DFT results

B1 In1 Sb2 (P-4m2) (uniaxial strain ∥ [100]: +1%) was studied in r²SCAN+D4, where its cell volume per atom equals 25.7 Å³/atom.